Computed values

When a neutral chlorine self-interstitial (Clᵢ) in TlHgInCl₆ (space group P312, trigonal) (27-atom cell, chemical potentials of the pure elements) is calculated with HSE06 hybrid DFT (remark: doubtful: it includes the strain energy of another functional's geometry), the ΔEf is 1.15 eV.
We ran r2SCAN meta-GGA on neutral aluminum on the gallium site (Al_Ga) (site 4 of 4) in InGa₄Al₃N₈ (space group Cm, monoclinic) (32-atom cell, chemical potentials of the pure elements) and found that its ΔEf is -1.94 eV.
When neutral hydrogen in an interstitial position (Hᵢ) in Zr₂MoCu (space group Fm3̄m, cubic) (32-atom cell, chemical potentials of the pure elements) is calculated with r2SCAN meta-GGA, the ΔEf is -0.31 eV.
We ran WC on a neutral magnesium vacancy (V_Mg) (11-fold site) in SrMg₆Au₄ (space group P6̄m2, hexagonal) (33-atom cell, chemical potentials of the pure elements) (remark: doubtful: it includes the strain energy of another functional's geometry) and found that its ΔEf is 1.92 eV.
We ran r2SCAN meta-GGA on a neutral aluminum self-interstitial (Alᵢ) in LaAg₂Al₃ (space group P6/mmm, hexagonal) (36-atom cell, chemical potentials of the pure elements) and found that its ΔEf is 1.92 eV.
When a neutral gallium vacancy (V_Ga) in Mg₃Ga (space group P6̄m2, hexagonal) (Mg-rich case, periodic cell with 48 atoms) is calculated with SevenNet-0 (machine-learned potential), the ΔEf is 0.33 eV.
When a neutral zinc vacancy (V_Zn) in Y₂CoZn (space group P4/mmm, tetragonal) (32-atom cell, chemical potentials of the pure elements) is calculated with r2SCAN meta-GGA, the ΔEf is 1.29 eV.
We ran DFT (PBEsol) on a neutral iridium vacancy (V_Ir) (8-fold site) in RuIr₂NiAl₄ (space group P4mm, tetragonal) (32-atom cell, chemical potentials of the pure elements) and found that its ΔEf is 2.13 eV.
When neutral tungsten on the vanadium site (W_V) in Nb₂VWC₃ (space group R3m, rhombohedral) (28-atom cell, chemical potentials of the pure elements) is calculated with r2SCAN+SOC (remark: doubtful: it includes the strain energy of another functional's geometry), the ΔEf is 0.70 eV.
When a neutral iron vacancy (V_Fe) in TiFeCoGa (space group F4̄3m, cubic) (32-atom cell, chemical potentials of the pure elements) is calculated with r2SCAN meta-GGA, the ΔEf is 0.63 eV.
When neutral aluminum on the lutetium site (Al_Lu) in LuCuAl (space group P31m, trigonal) (27-atom cell, chemical potentials of the pure elements) is calculated with DFT (PBEsol), the ΔEf is 1.11 eV.
We ran BLYP on a neutral gold vacancy (V_Au) in AgAuS₂ (space group C2/m, monoclinic) (36-atom cell, chemical potentials of the pure elements) (remark: doubtful: it includes the strain energy of another functional's geometry) and found that its ΔEf is 1.65 eV.
When a neutral Cs vacancy in cubic CsCdCl3 (space group Pm-3m) (35-atom cell, from the pure elements) is calculated with MACE-MPA-0 (machine-learned potential), the ΔEf is 4.85 eV.
We ran HSE06 hybrid DFT on a neutral O interstitial in Hf3Pd4 (space group R-3) (28-atom cell, Hf-rich) (remark: doubtful: it includes the strain energy of another functional's geometry) and found that its ΔEf is -2.99 eV.
When neutral aluminum on the indium site (Al_In) (site 1 of 2) in In₂GaAlP₄ (space group P3m1, trigonal) (32-atom cell, chemical potentials of the pure elements) is calculated with r2SCAN+D3(BJ) (remark: doubtful: it includes the strain energy of another functional's geometry), the ΔEf is -0.77 eV.
When neutral tantalum on the niobium site (Ta_Nb) (site 2 of 4) in Ta₃Nb₅P₈ (space group Amm2, orthorhombic) (32-atom cell, chemical potentials of the pure elements) is calculated with HSE06 hybrid DFT, the ΔEf is 0.15 eV.
We ran HSE06 hybrid DFT on a neutral niobium vacancy (V_Nb) in Nb₄Pt₅Ge₅ (space group P1, triclinic) (28-atom cell, chemical potentials of the pure elements) (remark: doubtful: it includes the strain energy of another functional's geometry) and found that its ΔEf is 4.11 eV.
When a neutral gallium vacancy (V_Ga) in BaPd₃Ga₄ (space group P4/mmm, tetragonal) (32-atom cell, chemical potentials of the pure elements) is calculated with optB88-vdW (remark: doubtful: it includes the strain energy of another functional's geometry), the ΔEf is 1.10 eV.
We ran DFT (PBEsol) on a neutral zinc vacancy (V_Zn) in Pd₈Zn₂As (space group Immm, orthorhombic) (33-atom cell, chemical potentials of the pure elements) and found that its ΔEf is 2.73 eV.
We ran HSE06 hybrid DFT on neutral tellurium on the selenium site (Te_Se) in PbCd₃SeTe₃ (space group Pmm2, orthorhombic) (32-atom cell, chemical potentials of the pure elements) and found that its ΔEf is 0.38 eV.
We ran r2SCAN meta-GGA on a neutral antimony vacancy (V_Sb) (site 2 of 4) in In₅AsSb₄ (space group Cm, monoclinic) (30-atom cell, chemical potentials of the pure elements) (remark: doubtful) and found that its ΔEf is 2.51 eV.
When neutral gallium on the arsenic site (Ga_As) (site 4 of 7) in In₇GaPAs₇ (space group P1, triclinic) (32-atom cell, chemical potentials of the pure elements) is calculated with r2SCAN+rVV10 (remark: doubtful: it includes the strain energy of another functional's geometry), the ΔEf is 1.94 eV.
We ran r2SCAN meta-GGA on neutral arsenic on the phosphorus site (As_P) (next to 4 B) in AlB₂P₂As (space group P2₁, monoclinic) (48-atom cell, chemical potentials of the pure elements) and found that its ΔEf is 0.38 eV.
We ran mBEEF on a neutral nitrogen vacancy (V_N) in CrHfCN (space group Cm, monoclinic) (32-atom cell, chemical potentials of the pure elements) (remark: doubtful: it includes the strain energy of another functional's geometry) and found that its ΔEf is 2.74 eV.
When neutral sulfur on the molybdenum site (S_Mo) (site 2 of 3) in TiMo₃S₅Se₃ (space group Cm, monoclinic) (24-atom cell, chemical potentials of the pure elements) is calculated with rVV10 (remark: doubtful: this method may have relaxed the cell to another structure than the given one), the ΔEf is 5.20 eV.
We ran r2SCAN meta-GGA on a neutral hafnium vacancy (V_Hf) in HfZrAg (space group P4/nmm, tetragonal) (24-atom cell, chemical potentials of the pure elements) and found that its ΔEf is 2.83 eV.
When a neutral As vacancy (9-fold site) in HfCo6As4 (space group P-6m2) (33-atom cell, from the pure elements) is calculated with r2SCAN meta-GGA (remark: doubtful: it includes the strain energy of another functional's geometry), the ΔEf is 2.15 eV.
We ran DFT (PBEsol) on a neutral Bi-on-Sn antisite in In9Sn2Bi (space group P4/mmm) (24-atom cell, from the pure elements) and found that its ΔEf is 0.07 eV.
We ran HSE06 hybrid DFT on a neutral gold vacancy (V_Au) in AuAlS₂ (space group R3̄m, rhombohedral) (64-atom cell, chemical potentials of the pure elements) (remark: doubtful: it includes the strain energy of another functional's geometry) and found that its ΔEf is 1.73 eV.
We ran HSE06 hybrid DFT on a neutral La vacancy in La2Pd2Cu (space group Immm) (40-atom cell, from the pure elements) (remark: doubtful: it includes the strain energy of another functional's geometry) and found that its ΔEf is 1.66 eV.
When a neutral tellurium vacancy (V_Te) in Pb₇SSe₄Te₂ (space group C2/m, monoclinic) (42-atom cell, chemical potentials of the pure elements) is calculated with SCAN+rVV10 (remark: doubtful: it includes the strain energy of another functional's geometry), the ΔEf is 2.06 eV.
When a neutral Si vacancy in LaRu2SiAs (space group I4mm) (25-atom cell, from the pure elements) is calculated with HSE06 hybrid DFT (remark: doubtful: it includes the strain energy of another functional's geometry), the ΔEf is 4.85 eV.